r2SCAN predicts that CsCaPO4 [#173] has a magnetic moment of 0.0 μB per atom.
r2SCAN gives Pb3GeO5 [#4] a magnetic moment of 0.0 μB per atom.